Computed values

formula  space group  system  method  remark  result  lab value
trigonal Al3P2As  No. 156  -  PBEsol+D3(BJ)  -  calculated VBM–CBM gap 1.2 eV  -
monoclinic Ti10PbSi  No. 12  -  PET-OMAD-S (machine-learned potential)  -  ΔH_f -0.2 eV per atom  -
triclinic CuMn2As2O8  No. 2  with the lattice vectors of CuZn2As2O8  HSE06  -  largest single-site spin moment (m_max) 4.577 μ_B  -
tetragonal Zr2AuAg  No. 123  -  PBEsol  -  ΔH_f -0.3 eV per atom  -
rhombohedral Ca2PtSe  No. 166  -  PBEsol  doubtful  mean high-frequency relative permittivity 10.55; average lattice thermal conductivity at room temperature 2.124 W/mK; 300 K lattice thermal conductivity (LTC) transverse to the c axis 1.992 W/mK; κ_ph ∥ c at room temperature 2.388 W/mK; lattice thermal conductivity (κ_xx + κ_yy + κ_zz)/3 at room temperature with one isotope per element 2.141 W/mK; direction-averaged n(0) 3.247  -
orthorhombic Li2NiO2  -  -  PBEsol  without LO-TO splitting  highest-frequency Γ mode without LO–TO splitting 617 cm-1  -
trigonal ZnTiN2  No. 156  with the lattice vectors of ZnHfN2  HSE06  -  calculated VBM–CBM gap 2.1 eV  -
chalcopyrite MgGeP2  -  -  SCAN0  -  calculated VBM–CBM gap 2.9 eV  MgGeP2 (sphalerite, F-43m): band gap = 2.0 eV
MgGaTlSe2Te2  C2  +3% shear strain between [001] and [010]  HSE06  -  mean nearest-neighbor separation 2.556 angstrom; shortest bond length from Ga to its first coordination sphere 2.433 angstrom; maximum first-shell Ga–neighbour separation r_max 2.638 angstrom  -
orthorhombic NbAu  No. 67  -  PBEsol  without LO-TO splitting  highest-frequency Γ mode without LO–TO splitting 240 cm-1  -
BaCaLaNbO6  I-4  -  PBEsol  doubtful  CBM effective mass 1.76 m_0  -
Ga7Sb5As2  R3m  at 2 GPa  r2SCAN  -  lowest q = 0 optical phonon frequency ν_opt (minus sign if imaginary) 29.08 cm-1  -
Cd5SSe4  R3m  -  PBEsol  -  C13 38.17 GPa; C33 84.97 GPa; C44 13.60 GPa; ν_VRH 0.365; v_L (polycrystal) 3.681 km/s; polycrystalline shear wave velocity 1.695 km/s  -
triclinic Mg4Hg2TeS5  No. 1  -  PBEsol  -  Γ-point frequency of the computational cell's topmost phonon branch 357.6 cm-1; mixing energy relative to Mg2HgTe3 and Mg2HgS3 in the Cc structure 25.07 meV per atom  -
rhombohedral In4AlN2As3  No. 160  -  r2SCAN  -  lattice constant a 3.925 angstrom; c 48.80 angstrom; density 5.656 g cm⁻³; mean nearest-neighbor separation 2.281 angstrom  -
Cu3Au-type NbIr3  -  +3% strain along the [110] axis, no transverse cell relaxation  PET-MAD-S 1.6 (machine-learned potential)  without LO-TO splitting  highest-frequency Γ mode without LO–TO splitting 165 cm-1  -
tetragonal MgSc2ZrO  No. 123  -  PBEsol  -  (ρλ)_ab 16.88 10⁻¹⁶ Ω m²; out-of-plane (c-axis) ρλ product 12.12 10⁻¹⁶ Ω m²; ν_VRH 0.240; v_L (polycrystal) 6.700 km/s; polycrystalline shear wave velocity 3.919 km/s; Θ_D (elastic) 498.7 K  -
rhombohedral SrCuZnGa  No. 160  -  r2SCAN  -  density 5.436 g cm⁻³; mean nearest-neighbor separation 2.662 angstrom; lattice constant a 4.274 angstrom; c 16.58 angstrom; average distance from the Cu site to its 6 nearest neighbors 2.540 angstrom  -
rhombohedral Na2Li2CaP2  No. 166  with the lattice vectors of Na2Li2SrP2  HSE06  -  calculated VBM–CBM gap 1.7 eV  -
CuSnAsSb  R3m  -  SevenNet-l3i5 (machine-learned potential)  -  ΔH_f 0.1 eV per atom  -
cubic Sc4PSe3  No. 221  +2% (111) biaxial strain, out-of-plane dimension fixed  PBEsol  without LO-TO splitting  highest-frequency Γ mode without LO–TO splitting 272 cm-1  -
rhombohedral Al3B2As5  No. 160  -  HSE06  -  calculated E_g^dir 1.235 eV  -
trigonal CsCaLaI6  No. 149  -  LDA  doubtful: it relaxed to a cell whose proportions differ from the given one's by over 8%  mean atomic volume 47 Å³/atom  -
triclinic GaPSSe3  No. 1  under biaxial strain of +0.5% in the (001) plane  r2SCAN  -  lattice constant a 5.797 angstrom; lattice parameter b 5.891 angstrom; c 6.106 angstrom; density 3.941 g cm⁻³; mean nearest-neighbor separation 2.181 angstrom; shortest bond length from Se to its first coordination sphere 2.215 angstrom  -